Calculated properties

Q: What does r²SCAN give for the W_Cu–P_Cu defect pair in Cu (copper) in Fm-3m, cubic (supercell of 108 sites, pair distance 4.45 Å, ideal sites 4.37 Å apart, 2 shared host neighbours)?
A: The shortest phosphorus-copper distance is 2.50 angstrom and the distance of the phosphorus atom from its nominal lattice position is 0.06 angstrom.